Calculated properties

MgAgAs (P4/nmm) by GGA-PBEsol => minimum optical phonon frequency ω_min at the Γ point (imaginary modes negative) 69.43 cm⁻¹
ZrSSe (P-3m1) by rVV10 => minimum optical phonon frequency ω_min at the Γ point (imaginary modes negative) 26.70 cm⁻¹
Sr2ScPO6 (Fm-3m) by GGA-PBEsol => minimum optical phonon frequency ω_min at the Γ point (imaginary modes negative) 124.2 cm⁻¹, direction-averaged optical dielectric constant 4.379, n∞ (orientational average) 2.092, ne − no 0.000
Cu2MnSiSe4 (I-42m), -0.8% biaxial strain in the (001) plane by r²SCAN => minimum optical phonon frequency ω_min at the Γ point (imaginary modes negative) 56.20 cm⁻¹
ZrLiSi (P-6m2) by PET-OMAD-S (machine-learned potential) => minimum optical phonon frequency ω_min at the Γ point (imaginary modes negative) 149.0 cm⁻¹
Cd2SnSiAs4 (I-42m), [100] axis strained uniaxially by +3.6% by MACE-MPA-0 (machine-learned potential) => minimum optical phonon frequency ω_min at the Γ point (imaginary modes negative) 44.58 cm⁻¹
CaRu2Sb2 (I4/mmm) by HSE => minimum optical phonon frequency ω_min at the Γ point (imaginary modes negative) 112.6 cm⁻¹
Ti5Ir (Cmmm) by HSE => minimum optical phonon frequency ω_min at the Γ point (imaginary modes negative) 86.01 cm⁻¹
NiAuIn4 (P4/mmm) by GGA-PBEsol => minimum optical phonon frequency ω_min at the Γ point (imaginary modes negative) 76.00 cm⁻¹, ρph(300 K) in the ab plane 5.895 μΩ-cm, c-axis ρe-ph at 300 K 7.273 μΩ-cm, electron-phonon interaction constant lambda 0.284, electron mean free path (EMFP) at 300 K 17.59 nm
ZrSiC2 (P3m1), at 10 gigapascals by SOGGA11 => minimum optical phonon frequency ω_min at the Γ point (imaginary modes negative) 169.6 cm⁻¹
ZrRu3B (Pm-3m) by GGA-PBEsol => minimum optical phonon frequency ω_min at the Γ point (imaginary modes negative) 148.3 cm⁻¹
15R-SiC (R3m), [11-20] axis strained uniaxially by -1.6% by Tersoff (force field) => minimum optical phonon frequency ω_min at the Γ point (imaginary modes negative) 177.7 cm⁻¹
Ag2CdSiSe4 (I-42m), [001] axis strained uniaxially by -1% by HSE => minimum optical phonon frequency ω_min at the Γ point (imaginary modes negative) 33.11 cm⁻¹
ZrTiSi (P4/nmm) by GGA-PBEsol => minimum optical phonon frequency ω_min at the Γ point (imaginary modes negative) 144.2 cm⁻¹, ρph(300 K) in the ab plane 29.29 μΩ-cm, c-axis ρe-ph at 300 K 64.78 μΩ-cm, electron-phonon interaction constant lambda 0.419, electron mean free path (EMFP) at 300 K 3.591 nm
AgPbP (R3m) by HSE => minimum optical phonon frequency ω_min at the Γ point (imaginary modes negative) 47.56 cm⁻¹
HgSnS2 (R-3m) by PET-OMat-S (machine-learned potential) => minimum optical phonon frequency ω_min at the Γ point (imaginary modes negative) -66.32 cm⁻¹
HgCd4STe4 (R3m) by GGA-PBEsol => minimum optical phonon frequency ω_min at the Γ point (imaginary modes negative) 17.96 cm⁻¹
Cs2MgH4 (I4/mmm), ε_biax = +1.2% in the (100) plane by r²SCAN => minimum optical phonon frequency ω_min at the Γ point (imaginary modes negative) 60.24 cm⁻¹, direction-averaged optical dielectric constant 3.341, n∞ (orientational average) 1.828
NaBaAgSnS4 (I-4), at 3 GPa by GGA-PBEsol => minimum optical phonon frequency ω_min at the Γ point (imaginary modes negative) 36.03 cm⁻¹, direction-averaged optical dielectric constant 6.349, n∞ (orientational average) 2.520, ne − no -0.163
CdZn2Se3 (P3m1), at 1.5 gigapascals by r²SCAN => minimum optical phonon frequency ω_min at the Γ point (imaginary modes negative) 35.10 cm⁻¹
ordered ZnS0.5Se0.5 (I-42d), ε_biax = +1% in the (110) plane by HSE => minimum optical phonon frequency ω_min at the Γ point (imaginary modes negative) 80.78 cm⁻¹
Ba2Ag5SbSe5S (Cm) by r²SCAN => minimum optical phonon frequency ω_min at the Γ point (imaginary modes negative) -100.2 cm⁻¹
Si5CGe4 (I-4m2), applied [110]–[001] shear of +2.4% by GGA-PBEsol => minimum optical phonon frequency ω_min at the Γ point (imaginary modes negative) 72.40 cm⁻¹
MgCu2SiTe3Se (Cm) by GGA-PBEsol => minimum optical phonon frequency ω_min at the Γ point (imaginary modes negative) 44.65 cm⁻¹
InAl3P3As (Pmm2), at 3 gigapascals by r²SCAN => minimum optical phonon frequency ω_min at the Γ point (imaginary modes negative) 73.65 cm⁻¹, direction-averaged optical dielectric constant 7.956, n∞ (orientational average) 2.821
ZnRhF6 (R-3), +0.8% biaxial strain in the (0001) plane by SevenNet-0 (machine-learned potential) => minimum optical phonon frequency ω_min at the Γ point (imaginary modes negative) 99.76 cm⁻¹
In3P2Sb (Cm) by r²SCAN => minimum optical phonon frequency ω_min at the Γ point (imaginary modes negative) 36.60 cm⁻¹
MgHgZnCdTe4 (Cm), ε_biax = -3% in the (010) plane by GGA-PBEsol => minimum optical phonon frequency ω_min at the Γ point (imaginary modes negative) 22.17 cm⁻¹
CrO (P42/mmc) by r²SCAN (remark: not the ground state) => minimum optical phonon frequency ω_min at the Γ point (imaginary modes negative) 211.7 cm⁻¹
CaPtN (P42/mmc), +4.5% biaxial strain in the (110) plane, other dimensions held by r²SCAN => minimum optical phonon frequency ω_min at the Γ point (imaginary modes negative) 46.61 cm⁻¹
Mg2Zn3Al (R-3m), ε_biax = +1.6% in the (0001) plane by PET-OMAD-S (machine-learned potential) => minimum optical phonon frequency ω_min at the Γ point (imaginary modes negative) 62.56 cm⁻¹
Cu2Bi2O2SSe (P4mm), [001] axis strained uniaxially by -2.4% by MACE-MPA-0+D3(BJ) (machine-learned potential) => minimum optical phonon frequency ω_min at the Γ point (imaginary modes negative) 52.89 cm⁻¹